Computed values

compound & symmetry & system & functional & remark & result & experimental value \\
\hline
Cu$_2$InAlO$_4$ & R-3m, #166 & - & GGA-PBEsol & - & G$_H$ 48.57 GPa; VRH Young's modulus 131.7 GPa; C$_{11}$ 199.3 GPa; C$_{12}$ 86.79 GPa; C$_{13}$ 111.7 GPa & - \\
greenockite (cadmium sulfide) & - & - & PET-OMat-S (machine-learned potential) & - & mean κ$_{lat}$ (T = 300 K) 14.58 W m-1 K-1; in-plane (⊥ c) lattice thermal conductivity at 300 K 14.03 W m-1 K-1; lattice thermal conductivity κ$_L$ along c at 300 K 15.68 W m-1 K-1; isotropic average of the lattice thermal conductivity tensor at 300 K in the absence of isotopic disorder 15.26 W m-1 K-1 & thermal conductivity 0.16 W/(cm K), or 16 W/(m K) (wurtzite, 298 K), thermal conductivity 14 W/(m K) (greenockite, in the basal plane), thermal conductivity 0.2 W/(cm K) (wurtzite, along c) \\
MgPb3S4 & Pm-3m & - & GGA-PBEsol & doubtful: the cell and its end members may not have kept one structure & energy relative to the composition-weighted average of PbS and MgS in their Fm-3m forms 107.1 meV/atom & - \\
CrB-type niobium monoboride & Cmcm, #63 & uniaxial strain ∥ [010]: +1%, transverse dimensions constant & GGA-PBEsol & without LO-TO splitting & highest-frequency Γ mode without LO–TO splitting 623 cm-1 & - \\